Calculated properties

amorphous InGaZnO4 generated with a cooling rate of 3 K/ps, O atom (bonded to 2 In and 2 Ga at 1.81 to 2.29 Å), quenched, defect-free, sample ID 8
functional: r2SCAN with semicore states
remark: such values missed their lab check; a learned potential made the glass
¹⁷O quadrupole coupling constant (C_Q): -2.13 MHz

amorphous 1:4:1 indium-gallium-zinc oxide, O atom (bonded to 1 In and 2 Ga; 2.61 Å from the defect) at an O vacancy (charge 0; the missing O was bonded to 1 In and 1 Ga; nearest metals Ga at 1.6 Å, In at 1.7 Å, Ga at 2.8 Å, Zn at 3.0 Å and Ga at 3.7 Å)
functional: LAK on r2SCAN geometries
remark: such values missed their lab check; a learned potential made the glass
¹⁷O quadrupole coupling constant (C_Q): 5.55 MHz

amorphous In-Ga-Zn oxide (In:Ga:Zn = 2:1:1), O atom (bonded to 2 In and 1 Ga; 2.84 Å from the defect) at an O vacancy holding one H (charge -1; as H on metal; the missing O was bonded to 2 In and 1 Ga; nearest metals Ga at 1.5 Å, In at 1.7 Å, In at 2.3 Å, Ga at 3.8 Å and In at 3.9 Å)
functional: LAK on r2SCAN geometries
remark: such values missed their lab check; a learned potential made the glass; metals trap two of the electrons, and in HSE06 such forms are almost never as stable as charge +1
¹⁷O quadrupole coupling constant (C_Q): 5.22 MHz

amorphous 2:1:2 indium-gallium-zinc oxide, O atom (bonded to 2 In, 1 Ga and 1 Zn; 2.67 Å from the defect) at an O vacancy holding one H (charge -1; as H on metal; the missing O was bonded to 3 In; nearest metals In at 2.1 Å, In at 2.1 Å, In at 2.2 Å, Ga at 3.3 Å and In at 3.3 Å)
functional: LAK on r2SCAN geometries
remark: such values missed their lab check; a learned potential made the glass; metals trap two of the electrons, and in HSE06 such forms are almost never as stable as charge +1
¹⁷O quadrupole coupling constant (C_Q): -2.57 MHz

a-Ga2O3, O atom (bonded to 3 Ga; 2.68 Å from the defect) at interstitial H (charge -1; as H on metal; nearest metals Ga at 1.5 Å, Ga at 2.9 Å, Ga at 2.9 Å, Ga at 3.0 Å and Ga at 3.0 Å)
functional: HSE06 on r2SCAN geometries
remark: such values missed their lab check; a learned potential made the glass; usually not the lowest form at this charge; includes a lasting rearrangement of the glass
¹⁷O quadrupole coupling constant (C_Q): 5.80 MHz

amorphous In-Ga-Zn oxide (In:Ga:Zn = 3:1:2), O atom (bonded to 1 In and 2 Ga; 3.59 Å from the defect) at interstitial H (charge -1; as a hydroxyl; nearest metals Ga at 2.5 Å, In at 2.8 Å, Zn at 2.8 Å, Zn at 3.2 Å and Ga at 3.3 Å)
functional: DFT (r2SCAN)
remark: such values missed their lab check; a learned potential made the glass; it may ionize in a larger cell; metals trap two of the electrons, and in HSE06 such forms are almost never as stable as charge +1
¹⁷O quadrupole coupling constant (C_Q): 3.94 MHz
electric field gradient asymmetry parameter: 0.42